First-principles data

LC-ωPBE-D3(BJ)/SMD//B3LYP-D4 predicts that the Hf-O hydrolysis step in acidic wet etching of HfO2 (modeled by the Hf(OH)2F-OHf(OH)3 cluster) with aqueous H3O⁺ (3 additional explicit water molecules, 1 M etchant, hydrolysis) (remark: this method missed its lab check; the change with temperature is unreliable; the metal has fewer neighbors than in many solids, so may react far more easily than its film; the metal may hold too few waters; ωB97M-V's barriers on metals are below measured ones; forms with a further bridge, which can be much lower, were left out) has a log10 of the Eyring rate per bond in s⁻¹ (80 °C, 1 mol/L of etchant) of 3.1 and a log10 of the Eyring rate per bond in s⁻¹ (160 °C, 1 mol/L of etchant) of 4.6. r²SCAN-D4/SMD//B3LYP-D4 predicts that the Si–Cl bond-breaking reaction of Si(OH)3-Cl with HF in water (microsolvated by 3 additional H2O, c(etchant) = 1 mol/L, direct path without an adduct) (remark: this method missed its lab check; the change with temperature is unreliable) has a log10 of the Eyring rate per bond in s⁻¹ (80 °C, 1 mol/L of etchant) of 5.4. ωB97M-V/C-PCM//B3LYP-D4 predicts that the Si-Si bond-breaking attack of HF2⁻(aq) on the Si(OH)F2-SiH3 cluster model of silicon (plus 3 explicit H2O, etchant conc. 1 M, proceeding associatively) (remark: this method missed its lab check; the change with temperature is unreliable) has a log10 of the Eyring rate per bond in s⁻¹ (80 °C, 1 mol/L of etchant) of 3.4. ωB97M-V/C-PCM//B3LYP-D4 gives aqueous Si–N cleavage of the Si(NH2)2F-NHSiH3 cluster model of SiN_x with water as the reactant and HF as the promoter (plus 3 explicit H2O, etchant conc. 1 M, proceeding associatively) (remark: this method missed its lab check; the change with temperature is unreliable; ωB97M-V's Si-N barriers are far below those from measured etch rates) a log10 of the Eyring rate per bond in s⁻¹ (80 °C, 1 mol/L of etchant) of 4.8.